When the recoil ejection of SiO from the surface of β-Si3N4(10-10), initially bare, with 2 N replaced by 3 O at 0.8 per nm² (outward normal recoil on the SiO moiety as a whole, bridging ligands shared with neighbours included, surface coordination 3 Si-N/1 O-Si, Si 1.21 Å down from the highest atom, 1.32 nm² surface cell, 0 K) is calculated with r2SCAN meta-GGA, the average QTAIM charge of the Si atoms directly bonded to it before the impulse is 3.06 e.